First-principles data

| compound | symmetry | system | method | remark | result |
|---|---|---|---|---|---|
| Mo(C<sub>2</sub>H<sub>5</sub>)Br<sub>3</sub>* dissociation into MoBr<sub>3</sub>* and C<sub>2</sub>H<sub>5</sub>* on Mo(110) | - | - | harmonic transition-state theory on optB88-vdW//rev-vdW-DF2 | the same calculation in rev-vdW-DF2 missed its lab check on barriers; a lower path, on which other bonds change too, may exist; no saddle was found on the path; a reactant or product has no intact minimum; further bonds break past the saddle | log10 of the forward rate constant in s⁻¹ (200 °C) 8.7; log10 of the forward rate constant in s⁻¹ (300 °C) 9.6; log10 of the forward rate constant in s⁻¹ (400 °C) 10.2 |
| Si (silicon) | Fd-3m, No. 227 | Ti solute atom at an Si lattice site, coherent TB on (111),, defect charge of 0 | PBEsol on rescaled r2SCAN geometries (VASP) | not checked against measurements | segregation energy (on the site nearest the fault plane, negative if bound) -0.028 eV; segregation energy (on the lowest site near the fault, negative if bound) -0.033 eV |
| reduced-density amorphous InGaZnO<sub>4</sub> (ρ = 5.53 g cm⁻³) | - | O atom (neighbours Ga at 1.82 Å (which has 4 O), Zn at 1.96 Å (4 O), In at 2.05 Å (5 O)), melt-quench model no. 2, without defects, 1 eV smearing, energy calibration from the experimental ZnO peak position | LAK with a full core hole on r2SCAN geometries | not checked against measurements; a learned potential made the glass | peak cross-section of the O K-edge absorption (1st of 3 peaks) 1.05 Mb; peak cross-section of the O K-edge absorption (2nd of 3 peaks) 0.86 Mb; peak cross-section of the O K-edge absorption (3rd of 3 peaks) 0.38 Mb |
| rearranged form of α-cristobalite SiO2(101) with NH2, after replacing 2.5 NH2 per nm² by Cl | - | 1.63 nm² slab cell | r2SCAN+rVV10 | the surface is metastable, as it has a lower form | shift of the vacuum level from the unmodified surface (against the potential deep in the slab) 1.24 eV |
| HfO2 | P42/nmc | Sc on Hf's site, with the pure elements as reservoirs | r2SCAN with HSE06 band edges | not checked against measurements | formation energy with Fermi level in mid gap 0.57 eV; most stable charge with Fermi level in mid gap -1 e |
| gas-phase reaction WF4 + SiH4 → WHF3 + SiH3F | - | - | transition-state theory on ωB97M(2)//PBE0-D3(BJ) | not checked against measurements; the products need a change of spin; oxidative addition wasn't searched | log10 of the rate per molecule in s⁻¹ under 100 Pa of the co-reactant (200 °C) -3.9; log10 of the rate per molecule in s⁻¹ under 100 Pa of the co-reactant (300 °C) -2.7; log10 of the rate per molecule in s⁻¹ under 100 Pa of the co-reactant (400 °C) -1.9 |
| C14 Laves phase LuRe<sub>2</sub> | - | r2SCAN-relaxed structure | HSE06 + Boltzmann transport with a constant mean free path | the same calculation in r2SCAN missed its lab check; the mean Hall coefficient's sign depends on the scattering that is assumed | ordinary weak-field Hall coefficient at 295 K (negative if electron-like) (field along a) -1.68 ×10⁻¹⁰ m³/C; ordinary weak-field Hall coefficient at 295 K (negative if electron-like) (field along c) 1.79 ×10⁻¹⁰ m³/C; ordinary weak-field Hall coefficient at 295 K (negative if electron-like) (averaged over directions) -0.521 ×10⁻¹⁰ m³/C |
| the gas-phase dissociative electron attachment e⁻ + Ru(N2) → Ru⁻ + N2 | - | - | CCSD(T)//ωB97X-D3(BJ) | not checked against measurements; an atom's spin-orbit lowering may be too small | thermochemical threshold energy at 0 K -0.57 eV |